{"compound": "Zr2N2O", "space_group": "C2/m", "method": "PBE", "smallest separation between any zirconium atom and another atom [angstrom]": 2.076}
{"compound": "monoclinic zirconium dioxide", "space_group": "P21/c", "method": "PBE", "smallest separation between any zirconium atom and another atom [angstrom]": 2.059}
{"compound": "HfZrCN", "space_group": "P2/m", "system": "P2/m (form 2) before relaxation", "method": "PBEsol", "smallest separation between any zirconium atom and another atom [angstrom]": 2.291}
{"compound": "ZrH4", "space_group": "C2/c", "method": "rev-vdW-DF2", "smallest separation between any zirconium atom and another atom [angstrom]": 1.852}
{"compound": "HfZrO4 (HZO)", "space_group": "P21/c", "method": "PBE", "smallest separation between any zirconium atom and another atom [angstrom]": 2.110}